We ran PBEsol on the neutral point defect Cr(Ti) in AgCrTiS4 in P2/m, No. 10 (28-atom cell) and found that its theoretical gap between filled and empty levels is 0.000 eV.
When the point defect As(Si) (5-fold site) in SrPdSi3 in I4mm, No. 107 (1 in 27) is calculated with r2SCAN+SOC, the density of states within about 0.4 eV of the Fermi level is 0.309 states/eV per atom.